Simulation summary

When Ti$_{2}$N$_{2}$O (space group Cmc2$_{1}$) is calculated with SevenNet-l3i5 (machine-learned potential) (remark: without LO-TO splitting), the top zone-centre optical mode is 782 1/cm. When Sn$_{6}$Cu$_{3}$AuCo$_{2}$ (space group P312) is calculated with DFT (PBEsol) (remark: without LO-TO splitting), the top zone-centre optical mode is 268 1/cm. We ran WC on CsNaHgTe2 (space group I-4m2) (remark: without LO-TO splitting) and found that its top zone-centre optical mode is 205 1/cm. When VTiO$_{4}$ (space group Pmma) is calculated with SevenNet-0 (machine-learned potential) (remark: without LO-TO splitting), the top zone-centre optical mode is 571 1/cm. When AlNiRhMn (space group F$\bar{4}$3m) is calculated with PET-OMat-S (machine-learned potential) (remark: without LO-TO splitting), the top zone-centre optical mode is 296 1/cm. When ZnCuRh$_{2}$Sc$_{4}$ (space group R$\bar{3}$m) is calculated with MACE-MPA-0 (machine-learned potential) (remark: without LO-TO splitting), the top zone-centre optical mode is 195 1/cm. We ran DFT (PBEsol) on Mo$_{2}$CrCN$_{2}$ (space group P$\bar{6}$m2) (remark: without LO-TO splitting) and found that its top zone-centre optical mode is 697 1/cm. We ran PET-MAD-S 1.6 (machine-learned potential) on LaRu2GeN (space group Cmcm) (remark: without LO-TO splitting) and found that its top zone-centre optical mode is 737 1/cm. When AcSbOSe2 (space group P4/nmm) is calculated with DFT-LDA (remark: without LO-TO splitting), the top zone-centre optical mode is 457 1/cm. When AlGaPd (space group I4mm) is calculated with SevenNet-l3i5 (machine-learned potential) (remark: without LO-TO splitting), the top zone-centre optical mode is 296 1/cm. We ran DFT (PBEsol) on ZrScN$_{2}$ (space group R$\bar{3}$m) (remark: without LO-TO splitting) and found that its top zone-centre optical mode is 582 1/cm. We ran rVV10 on V$_{2}$MnS$_{6}$ (space group C2/m) (remark: without LO-TO splitting) and found that its top zone-centre optical mode is 428 1/cm.